compound; space group; functional; formation enthalpy [eV per atom]
LiScCr2O4; Pmmm; DFT (PBE); -2.0